beta-N₄Si₃, manganese substituting for silicon, charge +1, spin 1, about Cs symmetry, nucleus: Si with 4 N at 1.72 to 1.78 Å, 3.02 Å from the atom with the most spin | r²SCAN on HSE06 geometries (remark: the isotropic part lacks core polarization) | ²⁹Si Fermi contact term: -9.06 MHz | silicon-29 dipolar hyperfine coupling constant (A∥ − A_iso)/2: -1.03 MHz
La-doped rutile TiO₂ with 2 La replacing Ti and 1 O vacancy per 8 formula units, most energetically favorable configuration examined, (101) film epitaxially constrained to the SnO₂ lattice, symmetry P1 | r²SCAN+rVV10 (remark: not checked against measurements; the rutile cell is probably only metastable; the rutile cell is partly reconstructed; for one orientation of the dopants) | energy cost of straining the stress-free cell: 48.4 meV per formula unit | avg. in-plane stress (tensile +, compressive −): -5.2 GPa | in-plane strain ε∥ applied via the basal lattice parameter (> 0 for tension): -4.84 % | c-parameter misfit strain imposed on the film plane (+ tensile, − compressive): 3.64 %
anatase (O₂Ti), rhenium substituting for titanium | r²SCAN with HSE06 band edges (remark: such peaks were too low in GaN) | emission peak energy for radiative hole capture in charge state +2: 1.42 eV
orthorhombic Ni₂Si (space group Pnma, No. 62), interstitial carbon (Cᵢ) diffusion | r²SCAN+rVV10 on rescaled r²SCAN geometries (remark: not checked against measurements) | [010] migration barrier ΔE_mig without zero-point vibrational energy (ZPVE): 0.89 eV | diffusion barrier along [010] with r2SCAN zero-point correction: 0.85 eV